## CH3C(O)CHC(O)CH2O* dissociation to CH3C(O)CHC(CH2)O* + O* at the (111) surface of copper
rev-vdW-DF2 results
remark: not checked against measurements
reaction energy (each species adsorbed separately): 0.10 eV

## the reaction SiClCH2CHCH2* → SiCH2CHCH2* + Cl* on Si-terminated MnP-type RhSi(011) (axes b < a < c)
r²SCAN+rVV10//rev-vdW-DF2 results
remark: not checked against measurements
reaction energy (each species adsorbed separately): -0.03 eV

## the reaction CH* → C* + H* on N/Ti-terminated TiN(100)
r²SCAN+rVV10//rev-vdW-DF2 results
remark: not checked against measurements
reaction energy (each species adsorbed separately): 0.93 eV

## CHCCH* → CHC* + CH* on Rh(111)
RPBE//rev-vdW-DF2 results
remark: not checked against measurements
reaction energy (each species adsorbed separately): 0.04 eV

## the reaction Al(C2H5)F2* → Al(C2H5)F* + F* on Al-terminated RuAl(100)
RPBE//rev-vdW-DF2 results
remark: this method puts whole depositions too far uphill
reaction energy (each species adsorbed separately): 0.66 eV

## methyl-terminated amorphous SiO2 with residual OH (2.8 Si-CH3 and 1.4 OH per nm²), a model of SiOCH, reaction Ru(PhEt)(Et-chd) → Ru(PhEt)* + Et-chd (Ru(PhEt)(Et-chd) = (1-ethyl-1,4-cyclohexadiene)(ethylbenzene)ruthenium) at a full inhibitor layer of (dimethylamino)trimethylsilane (bound by SiMe3(NMe2) + H* → SiC3H9* + C2H7N; 0.7 per nm²), cell footprint 1.45 nm²
r²SCAN+rVV10 results
remark: not checked against measurements; one patch of a glass that a learned potential made; the slab may have a lower form
reaction energy (from the separated reactants to the separated products): 3.24 eV

## the reaction CH3CH2OH* → CH3CH2O* + H* on Mo(110) precovered with 10.7 F per nm², 1.12 nm² cell
rev-vdW-DF2 results
remark: not checked against measurements; the layer has a lower arrangement that the search missed
reaction energy (each species adsorbed separately): -1.08 eV

## amorphous Al2O3 with 7.2 OH per nm², reaction AlMe3 → AlMe2* + Me* (AlMe3 = trimethylaluminium), 1.11 nm² cell
rev-vdW-DF2//r²SCAN+rVV10 results
remark: not checked against measurements; one patch of a glass that a learned potential made; other bonds change too; the slab has a lower form
reaction energy (from the separated reactants to the adsorbed products, with the surface annealed): -1.71 eV

## elementary step *BOC(CH3)(CHC(CH3)(O)) → *acac + *B over Ru(0001), acac: acetylacetonate
r²SCAN+rVV10//rev-vdW-DF2 results
remark: not checked against measurements
reaction energy (each species adsorbed separately): 0.33 eV

## AlH(CH3)2_ads → Al(CH3)2_ads + H_ads on aluminum-terminated Al3Ti(110)
rev-vdW-DF2 results
remark: this method puts whole depositions too far uphill
reaction energy (each species adsorbed separately): 0.01 eV

## the reaction Ta(NH3)F4* → TaF4* + NH3* on N-terminated ε-TaN(10-11)
rev-vdW-DF2 results
remark: this method puts whole depositions too far uphill
reaction energy (each species adsorbed separately): -0.57 eV

## otherwise clean Si(001)-2×1, strained by −1.5% in its plane, reaction SiH2Cl* → SiH2* + Cl* (decomposition of an adsorbed fragment; the group's Cl moves to a surface Si atom that is three or more bonds from its site, and its Si atom bonds to a surface Si atom that is two bonds from its site) at the two atoms of one dimer (Si-SiH2Cl and Si-Cl), 2.29 nm² cell
RPBE//r²SCAN+rVV10 results
remark: not checked against measurements
reaction energy (to the product, at the best site found): -0.68 eV